1. Ca-Cd compound CaCd2 (P6/mmm, No. 191): r²SCAN formation energy from the elements -0.37 eV atom⁻¹
2. Ca-Zn-Ga compound CaZn2Ga2 (P4/nmm, No. 129): rSCAN (remark: doubtful: it includes the strain energy of another functional's geometry) formation energy from the elements -0.38 eV atom⁻¹
3. PbYSbI2 (P-6m2, No. 187): rVV10 formation energy from the elements -0.44 eV atom⁻¹
4. zirconium tin sulfide (ZrSnS4) (P2/m, No. 10): PBE (remark: doubtful: it includes the strain energy of another functional's geometry) formation energy from the elements -0.88 eV atom⁻¹
5. copper zinc oxide (CuZnO2) (P3m1, No. 156): PBE formation energy from the elements -0.90 eV atom⁻¹
6. V2W2S5Te3 (Cm, No. 8): PBE+D3(BJ) formation energy from the elements -0.66 eV atom⁻¹
7. Sr2TiSnO6 (P4/mmm): PBE formation energy from the elements -2.59 eV atom⁻¹
8. Ta-W compound TaW (Pm-3m, No. 221): PBE formation energy from the elements -0.09 eV atom⁻¹
9. GeSi2O6 (C222, No. 21): LDA formation energy from the elements -2.71 eV atom⁻¹
10. lead tin chloride (PbSnCl4) (P4/nmm, No. 129): rVV10 formation energy from the elements -1.20 eV atom⁻¹
11. AgCuAs2S2 (Pmn21): PBE+D3(BJ) (remark: doubtful: it includes the strain energy of another functional's geometry) formation energy from the elements -0.11 eV atom⁻¹
12. sodium bismuth iron oxide (Na4BiFe3O8) (R-3m, No. 166): PBE+U formation energy from the elements -1.71 eV atom⁻¹